First-principles data

HSE06//r²SCAN+rVV10 predicts that initially bare Si0.5Ge0.5(100), with buckled dimers (p(2×2)), after adsorbing 8.2 F per nm² (surface unit cell of 1.23 nm²) (remark: a rebuilt layer, which a real surface needn't reach; one random arrangement of the alloy; r2SCAN+rVV10 missed its lab check on level shifts) has a shift of the vacuum level from the unmodified surface (against the potential deep in the slab) of 0.98 eV.
HSE06//r²SCAN+rVV10 predicts that fluorinated wurtzite ZnO(0001), with 5.6 bridging F per nm², after replacing 0.9 O per nm² by 2 F each (1.08 nm² cell) (remark: a rebuilt layer, which a real surface needn't reach; the polar slab has an unscreened field) has a shift of the vacuum level from the unmodified surface (against the potential deep in the slab) of 0.23 eV.